DFT results

Co3FeS4 (P-43m); r2SCAN meta-GGA; wavelength of the dip in R(λ) 520 nm; reflectance at the dip 28 %
KGaPu$_2$Cl$_8$ (P2/m); r2SCAN+rVV10; Pu magnetic moment 4.79 Bohr magnetons
Rb$_2$(O$_2$)(OH) (Fmmm); r2SCAN meta-GGA; electron density-of-states effective mass 5.1 m_0; 300 K effective density of conduction-band states N$_C$ 2.9e+20 cm⁻³; energy of the next same-spin conduction band above the lowest conduction band 3.11 eV; hole eff. mass 7.0 m_0; m$_{dh}$* 6.6 m_0; valence band effective density of states N$_v$ at 300 K 4.2e+20 cm⁻³
CoPd$_{12}$Sn$_3$ (P4/mmm); r2SCAN meta-GGA; Co 3d PDOS per atom integrated over occupied states 7.5; barycentre of the filled part of the Co 3d band referenced to the Fermi energy -2.82 eV; Pd 4d PDOS per atom integrated over occupied states 9.4; barycentre of the filled part of the Pd 4d band referenced to the Fermi energy -2.74 eV; Sn 5s PDOS per atom integrated over occupied states 1.4; barycentre of the filled part of the Sn 5s band referenced to the Fermi energy -7.60 eV
C$_6$H$_5$N$_3$O$_4$ (P$\bar{1}$); r2SCAN+rVV10; N 2p PDOS per atom integrated over occupied states 2.3; occupied N 2p band centre relative to the VBM -6.97 eV
Sr$_2$Ca$_6$IrAu (Fm$\bar{3}$m); r2SCAN meta-GGA; Ir 5d PDOS per atom integrated over occupied states 9.0; barycentre of the filled part of the Ir 5d band referenced to the Fermi energy -2.01 eV; Au 5d PDOS per atom integrated over occupied states 9.9; barycentre of the filled part of the Au 5d band referenced to the Fermi energy -4.88 eV
Ca$_2$NiSn$_2$ (C2/m); r2SCAN meta-GGA; ΔH$_f$ -0.60 eV/atom
BaCuSiTe$_3$ (Pc); r2SCAN+rVV10; conduction-band effective mass 0.99 m_0